hexagonal Pd2RuMg3Ge3 (P-62m) by SOGGA -> E_f -0.5 eV per atom
tetragonal ScY4Se4 (I4/m) by SCAN+rVV10 (remark: doubtful: it includes the strain energy of another functional's geometry) -> E_f -1.7 eV per atom
tetragonal RhBaB (P4/nmm) by HSE06 (remark: doubtful: it includes the strain energy of another functional's geometry) -> E_f -0.5 eV per atom
MnNi2S6 (C2/m) by r2SCAN+rVV10 -> E_f -0.6 eV per atom
monoclinic Pt2SnSTe4Se (Cm) by MS1 (remark: doubtful: it includes the strain energy of another functional's geometry) -> E_f -0.3 eV per atom
SnP2O6F2 (P-3) by LDA (remark: doubtful: it includes the strain energy of another functional's geometry) -> E_f -2.5 eV per atom
orthorhombic Cd7ZnS2Se4Te2 (Imm2) by GGA-PBEsol -> E_f -0.5 eV per atom
monoclinic Zr3SOSe3Te (Cm) by r2SCAN+D3(BJ) -> E_f -1.8 eV per atom